First-principles data

* Zr4Bi3 (No. 220), Cd-on-Bi substitution, 1 out of 12: DFT (r2SCAN) density of states N(E) averaged over approximately EF ± 0.4 eV 0.706 states/eV per atom
* (11-20) CoPd4Ni3 surface (No. 156), film thickness 3.9 Å: DFT (PBEsol) net spin moment 0.71 μB/atom
* Co6Ga2Al4ZnIn (No. 12): PET-OMat-S (machine-learned potential) Hill shear modulus 73.70 GPa, E_VRH 188.3 GPa, highest Γ-point phonon frequency of the simulation cell 362.0 cm^-1, mixing energy relative to Co3GaAl2In and Co3GaAl2Zn in the C2/m structure 3.399 meV per atom, Poisson's ratio νH in the Hill approximation 0.277, longitudinal sound velocity vl (polycrystalline) 5.939 km s⁻¹
* TaMoSi2C4 (P3m1): PET-OMat-S (machine-learned potential) softest optical mode frequency at q = 0 (negative if unstable) 69.10 cm^-1
* (100) CaMgSb surface (No. 139), film thickness 6.6 Å: MS-PBEl density of states N(E) averaged over approximately EF ± 0.2 eV 0.402 states/eV per atom
* Cd2HgZnS4 (P1): DFT (PBEsol) computed maximum bandgap in the neighbourhood of the Fermi energy 0.644 eV, computed highest occupied to lowest unoccupied eigenvalue gap 0.644 eV
* Mn5FeNi4 (No. 83), neutral Mn on the Ni site, cell size N_atoms = 30: DFT (r2SCAN) (remark: doubtful: the cells may differ in a second way, such as a distortion that only some of them made, so their differences needn't come from the stated change) density of states N(E) averaged over approximately EF ± 0.4 eV 0.332 states/eV per atom, near-EF spin polarization -5.66 %
* LaAg2Zn (No. 166): DFT (PBEsol) density of states N(E) averaged over approximately EF ± 0.2 eV 0.701 states/eV per atom, Fermi velocity averaged over the Fermi surface 4.814 10⁵ m/s